Computed values

the intermediate minimum on the reaction profile for Ge–Si scission by NH2O⁻ in the water-solvated SiGe model cluster GeH(SiH3)(OH)-SiH3 (3 further explicit waters, etchant at 1 mol/L, direct path with no adduct; at this point: with the bond broken and a new group on the center) was studied in B3LYP-D4/C-PCM, where its Ge(central)–Si(leaving) bond length equals 4.255 Å. Within B3LYP-D4/C-PCM, the fourth transition state in the aqueous oxidation of the Ge-Si bond of GeH3-SiH3 (a cluster model of SiGe) by H2O2 with F⁻ (3 further explicit waters, etchant at 1 mol/L, its parts already together, multistep oxidation; at this point: Ge-O forms and O-O breaks) is found to have a Ge(central)–Si(leaving) bond length of 5.413 Å, a magnitude of the unstable-mode frequency of 567 cm^-1, an internuclear distance of the nascent Ge–O bond of 2.837 Å and an angle between the forming bond and the leaving-group bond of 24 deg. intermediate 2 of the GeH(SiH3)F-SiH3 + OH⁻ reaction in water (Ge–Si scission, cluster model of SiGe) (3 further explicit waters, etchant at 1 mol/L, associative path; at this point: with the bond broken and a new group on the center) was studied in B3LYP-D4/C-PCM, where its Ge(central)–Si(leaving) bond length equals 4.166 Å, its d(Ge–O) of the new bond equals 1.795 Å and its angle between the newly formed bond and the leaving-group bond equals 49 deg. Within B3LYP-D4/C-PCM, the second TS in the aqueous Ge-Si bond-breaking reaction between HF and the Ge(OH)F2-SiH3 cluster model of SiGe (3 further explicit waters, etchant at 1 mol/L, associative path; at this point: Ge-Si breaks and H transfer) is found to have a Ge(central)–Si(leaving) bond length of 2.637 Å and a magnitude of the unstable-mode frequency of 1212 cm^-1. the second transition state for cleavage of the Ge–Si bond in the SiGe cluster model Ge(SiH3)(OH)2-SiH3 by OH⁻ in water (6 further explicit waters, etchant at 1 mol/L, associative path; at this point: Ge-Si breaks) was studied in B3LYP-D4/C-PCM, where its Ge(central)–Si(leaving) bond length equals 3.624 Å and its magnitude of the unstable-mode frequency equals 49 cm^-1. Within B3LYP-D4/C-PCM, the first intermediate in the aqueous cleavage of the Ge-Si bond of GeH3-SiH3 (a cluster model of SiGe) by F⁻ with NH4⁺ (3 further explicit waters, etchant at 1 mol/L, its parts already together, direct path with no adduct; at this point: with the bond broken and a new group on the center) is found to have a Ge(central)–Si(leaving) bond length of 3.536 Å, a d(Ge–F) of the new bond of 1.855 Å and an angle between the newly formed bond and the leaving-group bond of 161 deg. Within B3LYP-D4/C-PCM, the second transition state in the aqueous oxidation of the Ge-Si bond of GeH(SiH3)(OH)-SiH3 (a cluster model of SiGe) by H2O2 with NH3 (3 further explicit waters, etchant at 1 mol/L, its parts already together, multistep oxidation; at this point: Ge-O forms, Ge-Si breaks, O-O breaks and 2 H transfers) is found to have a Ge(central)–Si(leaving) bond length of 2.789 Å, a magnitude of the unstable-mode frequency of 405 cm^-1, an internuclear distance of the nascent Ge–O bond of 2.663 Å and an angle between the forming bond and the leaving-group bond of 37 deg.